compound; symmetry; case; theory; lowest optical-branch frequency at the BZ center (negative for an imaginary mode) [cm^-1]
Cr3N; P6322; -4.5% biaxial strain in the (0001) plane, other dimensions held; HSE; 148.8